We ran SevenNet-l3i5 (machine-learned potential) on Ga$_{2}$Si$_{2}$O$_{7}$ (P2$_{1}$/c) and found that its ΔH$_{f}$ is -2.3 eV/atom.
We ran LDA on a Cd atom occupying an Ag lattice site (site 3 of 3) in SnZn$_{6}$Ag$_{6}$ (C2/m) (1 in every 12 substituted) (remark: doubtful: it includes the strain energy of another functional's geometry) and found that its substitution energy is 0.1 eV.
We ran HSE03 on the (101) surface of Zn$_{4}$Cu$_{4}$Ca (I4/m) (d$_{slab}$ = 3.8 Å) (remark: doubtful) and found that its N(E) within ~0.2 eV of E$_{F}$ is 0.191 states/eV per atom.
We ran HSE06 on the (100) surface of Al$_{4}$GaPAs$_{4}$ (Imm2) (d$_{slab}$ = 8.0 Å) and found that its γ$_{surf}$ is 0.8 J/m2.
We ran PBEsol on PtAuCuIn (I-4m2) and found that its lowest zone-center optical phonon frequency (negative if imaginary) is 66.80 cm-1.
When AlInTe$_{3}$ (P2$_{1}$/c) is calculated with r2SCAN+D4, the direction-averaged hole mass m$_{h}$ (harmonic mean) is 0.661 m₀.
When a Ta atom occupying a Mo lattice site (site 3 of 3) in Mo$_{5}$B$_{2}$P (I4/mcm) (5% Ta doping) is calculated with PBEsol, the N(E) within ~0.4 eV of E$_{F}$ is 0.626 states/eV per atom.
When the (001) surface of MoSi2-type Al$_{2}$Os (d$_{slab}$ = 8.3 Å) is calculated with rSCAN, the workfunction is 3.1 eV.
When a neutral Bi-on-As antisite in Sc$_{4}$AsSb$_{2}$Bi (P2/m) (32-atom simulation cell) is calculated with HSE06, the N(E) within ~0.4 eV of E$_{F}$ is 0.126 states/eV per atom.
When an Au atom occupying an Ag lattice site (14-fold site) in Ag$_{3}$ZrSc$_{4}$ (P4/mmm) (1 in every 12 substituted) is calculated with r2SCAN+SOC (remark: doubtful: it includes the strain energy of another functional's geometry), the substitution energy is -1.4 eV.
We ran HSE06 on a neutral P interstitial in In2GaP3 (P21) (24-atom cell, from the pure elements) (remark: doubtful: it includes the strain energy of another functional's geometry) and found that its E$_{form}$ is 3.4 eV.
We ran MS-PBEl on Ru$_{6}$YP$_{4}$ (P$\bar{6}$m2) (remark: doubtful: the average over energy may be far from the value at the Fermi level itself, and can even change the other way) and found that its N(E) within ~0.4 eV of E$_{F}$ is 0.430 states/eV per atom.
When InTi$_{5}$ (P$\bar{6}$2m) is calculated with MACE-MPA-0 (machine-learned potential), the ΔH$_{f}$ is 0.0 eV/atom.
When a Zr atom occupying a La lattice site in ZnAg$_{4}$La (F$\bar{4}$3m) (1 in every 4 substituted) is calculated with r2SCAN (remark: doubtful: it includes the strain energy of another functional's geometry), the substitution energy is 1.7 eV.
When the (11$\bar{2}$0) surface of Sn$_{6}$InCu$_{3}$Au$_{2}$ (R$\bar{3}$) (d$_{slab}$ = 3.7 Å) is calculated with HSE06, the theoretical energy gap is 0.0 eV.
We ran PBEsol+DMFT on Fe$_{2}$Si (diiron silicide) (P$\bar{3}$m1) and found that its highest long-lived on-site d-electron moment in the paramagnetic (PM) phase is 2.299 μB and its largest instantaneous d-shell moment m$_{inst}$ is 2.571 μB.
We ran MACE-MPA-0 (machine-learned potential) on a Pt atom occupying a Ge lattice site in Y$_{5}$Ge$_{3}$ (P6$_{3}$/mcm) (1 in every 12 substituted) and found that its substitution energy is 0.0 eV.
When the (11$\bar{2}$0) surface of Ga$_{4}$CuIr$_{2}$Sr (R$\bar{3}$m) (d$_{slab}$ = 6.3 Å) is calculated with HSE06, the N(E) within ~0.2 eV of E$_{F}$ is 0.428 states/eV per atom.
We ran r2SCAN on a Zn atom occupying an Al lattice site in AlCu$_{4}$CoRu$_{2}$ (R3m) (1 in every 4 substituted) and found that its unit-cell edge length a is 4.121 angstrom, its unit cell dimension c is 20.19 angstrom, its average bond length at the dopant site (14 nearest neighbors) is 2.706 angstrom and its change in average atomic volume is -0.085 %.
We ran HSE06 on the (001) surface of AlPd$_{8}$ (I4/mmm) (d$_{slab}$ = 5.8 Å) (remark: doubtful: it includes the strain energy of another functional's geometry) and found that its γ$_{surf}$ is 1.5 J/m2.
We ran rVV10 on a nanosheet of InSn$_{2}$SbTe$_{5}$ (Cmc2$_{1}$) (2-layer slab) and found that its VBM depth below vacuum is 4.6 eV.
When a neutral Mo vacancy in MoRu2Si (P4/mmm) (32-atom cell, from the pure elements) is calculated with vdW-DF3-opt1 (remark: doubtful: it includes the strain energy of another functional's geometry), the E$_{form}$ is 3.0 eV.
We ran HSE06 on the (110) surface of Sn$_{3}$CdSe$_{4}$ (P4/mmm) (d$_{slab}$ = 11.8 Å) (remark: doubtful: it includes the strain energy of another functional's geometry) and found that its γ$_{surf}$ is 0.1 J/m2.
We ran HSE06 on the (100) surface of Ag5Cu3 (C2/m) (9.0 Å film) and found that its workfunction is 4.2 eV.